DFT results

Task: estimate the DFT (r2SCAN) result for MoInF6 (Fm-3m).
Answer: enthalpy of formation -2.67 eV per atom

Task: estimate the DFT (PBEsol) result for VMoFe2As4 (Pm).
Answer: enthalpy of formation -0.30 eV per atom

Task: estimate the SCAN+rVV10 result for NpIr2 (R-3m) (remark: doubtful: it includes the strain energy of another functional's geometry).
Answer: enthalpy of formation -0.36 eV per atom

Task: estimate the SCAN result for ScCsTe2O8 (P-3m1) (remark: doubtful: it includes the strain energy of another functional's geometry).
Answer: enthalpy of formation -1.71 eV per atom

Q: What does PBE+U give for Gd3Pd20P6 (Fm-3m)?
A: The enthalpy of formation is -0.72 eV per atom.

Q: What does rVV10 give for BiAs7Te12 (Pm) (remark: doubtful: it relaxed to a cell whose proportions differ from the given one's by over 8%)?
A: The enthalpy of formation is 0.02 eV per atom.

Q: What does optPBE-vdW give for La2Ir3CuZn4 (P-4m2)?
A: The enthalpy of formation is -0.46 eV per atom.

Q: What does PET-OMat-S (machine-learned potential) give for half-Heusler NbIrGe (F-43m)?
A: The enthalpy of formation is -0.59 eV per atom.

Task: estimate the PET-OMat-S (machine-learned potential) result for Ga6InP6Sb (R3m).
Answer: enthalpy of formation -0.31 eV per atom

Task: estimate the vdW-DF-cx result for In3AlN2As2 (Cm) (remark: doubtful: it includes the strain energy of another functional's geometry).
Answer: enthalpy of formation -0.24 eV per atom

Q: What does RPA@r2SCAN give for ScZrP2 (P4/mmm)?
A: The enthalpy of formation is -1.55 eV per atom.

Task: estimate the DFT (PBEsol) result for Hf6ScGaN (F-43m).
Answer: enthalpy of formation -0.48 eV per atom

Q: What does DFT (r2SCAN) give for In4HgSe3 (P2/c)?
A: The enthalpy of formation is -0.43 eV per atom.

Task: estimate the DFT (PBEsol) result for Mn5Ga2Sn (I-4m2) (remark: not the ground state).
Answer: enthalpy of formation 0.07 eV per atom

Q: What does r2SCAN+rVV10 give for CuNCO (Cmcm)?
A: The enthalpy of formation is 0.32 eV per atom.

Task: estimate the DFT (PBEsol) result for ScTiCu (P-62m).
Answer: enthalpy of formation -0.06 eV per atom

Task: estimate the BLYP result for Fe5Mn3 (I4/mmm) (remark: doubtful: it includes the strain energy of another functional's geometry).
Answer: enthalpy of formation 0.09 eV per atom

Q: What does DFT (r2SCAN) give for TaAu3 (Pmmn)?
A: The enthalpy of formation is -0.01 eV per atom.

Task: estimate the AM05 result for W6IrRh (Pm-3).
Answer: enthalpy of formation 0.00 eV per atom

Q: What does DFT (r2SCAN) give for Bi2RuTiO6 (R-3m)?
A: The enthalpy of formation is -1.64 eV per atom.

Q: What does BLYP give for PdNi4Cu4In3 (P3m1) (remark: doubtful: it includes the strain energy of another functional's geometry)?
A: The enthalpy of formation is 0.08 eV per atom.

Q: What does hybrid DFT (HSE06) give for Cs3MnO4 (I-42m) (remark: doubtful: two programs disagree under PBEsol)?
A: The enthalpy of formation is -1.52 eV per atom.

Q: What does PET-OMat-S (machine-learned potential) give for In2AgSb (P4/mmm) (remark: doubtful: it relaxed to a cell whose proportions differ from the given one's by over 8%)?
A: The enthalpy of formation is 0.06 eV per atom.

Task: estimate the DFT (r2SCAN) result for CaB2Se4 (I4/m).
Answer: enthalpy of formation -0.70 eV per atom

Task: estimate the DFT (r2SCAN) result for Ti4C2TeSe (P-6m2).
Answer: enthalpy of formation -1.06 eV per atom

Task: estimate the HSE06+D3(BJ) result for C34H24Te2 (C2/c).
Answer: enthalpy of formation 0.08 eV per atom

Task: estimate the DFT (PBEsol) result for PtAgF6 (R-3).
Answer: enthalpy of formation -1.26 eV per atom

Task: estimate the DFT (r2SCAN) result for Cr2TiTa2C5 (R3m) (remark: doubtful).
Answer: enthalpy of formation -0.49 eV per atom

Task: estimate the PET-OMat-S+D3(BJ) (machine-learned potential) result for AgAuIn2Te4 (I-42m).
Answer: enthalpy of formation -0.17 eV per atom

Task: estimate the DFT (r2SCAN) result for K2VFCl4 (P4/mmm).
Answer: enthalpy of formation -2.24 eV per atom

Q: What does DFT-LDA give for TiMoTaSe6 (P3m1)?
A: The enthalpy of formation is -0.82 eV per atom.

Task: estimate the vdW-DF3-opt2 result for AuGaS2 (I-42d).
Answer: enthalpy of formation -0.42 eV per atom